According to r2SCAN+rVV10, harmonic, LiGeSbTe₃ (Cm, No. 8) has a highest phonon at Γ without the LO shift by r2SCAN of 208 cm⁻¹ and a top of the phonon spectrum by r2SCAN of 227 cm⁻¹.